RhCu2In(100) slab [I-4m2], 3.9 Å thick layer by PBEsol -> E_vac − EF 4.42 eV
Ga7P4As2Sb [Cm], neutral Ga vacancy (site 2 of 7), 42-atom cell by r²SCAN -> avg. 1NN radial relaxation around the defect (+ outward, − inward) -0.053 angstrom, greatest distance moved by any host atom 0.371 angstrom
Cu2FeAlO4(10-10) slab [P-3m1], 4.9 Å thick layer by r²SCAN -> specific surface energy 0.85 J/m²
BaZn2InSn [P4/nmm] by PET-OMAD-S (machine-learned potential) -> single-crystal elastic constant C44 7.17 GPa, Poisson's ratio (Voigt–Reuss–Hill average) 0.356, speed of sound (longitudinal, polycrystalline) 3.124 km s⁻¹, polycrystalline transverse sound velocity 1.478 km s⁻¹, ΘD (elastic) 170.6 K
Fe5Ni6Cu [Cmmm] by PBEsol -> mean atomic volume 10.8 A^3/atom
wolframite-type MgWO4 [P2/c], As substituting for O (next to 1 W), 1 in 16 by MS0 -> net magnetic moment of the simulation cell (spin only) 1 Bohr magnetons, maximum atom-resolved spin moment 0.587 Bohr magnetons
ZrNCl, substitutional O impurity at the N site in a sheet, on 1 of 8 sublattice sites by MS1 (remark: doubtful) -> E_vac − EF 3.98 eV
Al2SnO5 [Cmcm], substitutional Ga impurity at the Sn site, on 1 of 6 sublattice sites by PBEsol -> net magnetic moment of the simulation cell (spin only) 1 Bohr magnetons, maximum atom-resolved spin moment 0.182 Bohr magnetons
Co4PtNiAl2 [C2/m], substitutional Sn impurity at the Al site, on 1 of 8 sublattice sites by r²SCAN (remark: doubtful: it includes the strain energy of another functional's geometry) -> ΔE_sub 1.63 eV
MnPt12In3 [P4/mmm], neutral In monovacancy (site 2 of 2), simulation box of 32 atoms by PBEsol -> avg. 1NN radial relaxation around the defect (+ outward, − inward) -0.062 angstrom, greatest distance moved by any host atom 0.110 angstrom
ZrCoGe(010) slab [Pnma], 7.8 Å thick layer by r²SCAN -> mean NN distance 2.425 angstrom, z_max − z_min of the slab's atomic positions 6.323 angstrom, smallest interatomic separation 2.311 angstrom
TaW4N5 [P-6m2], neutral Ta antisite on the W site (site 2 of 2), simulation box of 40 atoms by HSE06 -> mean density of states in a window of roughly ±0.4 eV centred on EF 0.356 states/eV per atom
Si3C [P-3m1] by r²SCAN -> cell length a 3.406 angstrom, unit cell dimension c 11.72 angstrom
Cr3B2 [P4/mbm], neutral B monovacancy, simulation box of 30 atoms by r²SCAN (remark: doubtful: the result may have an error that comes from the set-up or the analysis) -> avg. 1NN radial relaxation around the defect (+ outward, − inward) -0.019 angstrom
Mg4SiGeO8 [F-43m] by r²SCAN -> electron effective mass m* 0.38 m₀
InGa3AsSb3 [Pm], substitutional Te impurity at the Sb site (site 2 of 3), on 1 of 12 sublattice sites by SevenNet-0 (machine-learned potential) -> ΔE_sub -0.44 eV
La2Ti2O7 [C2/m], (110) surface, 17.3 Å film by HISS -> VBM depth below vacuum 7.72 eV
RuCoNiAl [I-4m2] by HSE06 -> mean density of states in a window of roughly ±0.4 eV centred on EF 0.299 states/eV per atom, electron spin polarization in an energy window around EF -14.61 %, maximum atom-resolved spin moment 2.248 Bohr magnetons
Sc2Ga2GeO8 [C2/m], neutral Sc-on-Ga antisite, 26-atom cell by PBEsol -> computed maximum gap around the Fermi energy 3.188 eV, computed occupied-unoccupied gap 3.188 eV
TaWGe [P-62m] by r²SCAN -> D_calc 15.17 g/cc, mean NN distance 2.603 angstrom, cell length a 7.055 angstrom, unit cell dimension c 3.332 angstrom, mean interatomic distance between germanium and its 6 nearest neighbouring atoms 2.619 angstrom
Cs2As3 [Fmmm] by PBEsol -> heat of formation -0.43 eV atom⁻¹
Sr3CaSn2O8 [Amm2] by rigid-ion Morse (force field) -> maximum phonon frequency at Γ (simulation cell) 888.4 cm-1
La2CuSi2 [C2/m] by PET-OMAD-S (machine-learned potential) -> Voigt–Reuss–Hill shear modulus 52.51 GPa, aggregate Young's modulus Y (VRH) 127.5 GPa, Poisson's ratio (Voigt–Reuss–Hill average) 0.214, speed of sound (longitudinal, polycrystalline) 4.866 km s⁻¹, polycrystalline transverse sound velocity 2.934 km s⁻¹, ΘD (elastic) 346.6 K
RbNbS3(010) slab [Cmc2_1], 18.2 Å thick layer by HSEsol -> VBM depth below vacuum 5.02 eV
BaCaTe4(100) slab [P4/nbm], 3.4 Å thick layer by HSE06 -> EA 3.45 eV
WCoPt [Imm2] by r²SCAN -> cell length a 2.702 angstrom, b 3.702 angstrom, unit cell dimension c 8.181 angstrom
Co2Pd2PtMn4 [C2/m] by MACE-MPA-0 (machine-learned potential) -> mean atomic volume 13.8 A^3/atom
CuF3 [C2/m] by PBEsol+DMFT -> long-time d-shell moment in the paramagnet (maximum over sites) 1.797 Bohr magnetons, maximum equal-time d-shell moment 1.844 Bohr magnetons
Y8CSe3S4 [R-3m], neutral Y monovacancy (next to 3 S and 3 Se), pure-element reservoirs, 32-atom supercell by LDA (remark: doubtful: it includes the strain energy of another functional's geometry) -> defect formation energy 1.99 eV
Co2Pt [Pnma] by LDA (remark: doubtful: it includes the strain energy of another functional's geometry) -> heat of formation 0.01 eV atom⁻¹
YCoSb2(101) slab [P4/nmm], 7.8 Å thick layer by r²SCAN -> mean density of states in a window of roughly ±0.2 eV centred on EF 0.362 states/eV per atom, electron spin polarization in an energy window around EF -8.58 %, maximum atom-resolved spin moment 1.368 Bohr magnetons
Zr2PtPdGa2 [P-6m2], neutral Pt antisite on the Zr site, pure-element reservoirs, 36-atom supercell by r²SCAN (remark: doubtful) -> defect formation energy 1.01 eV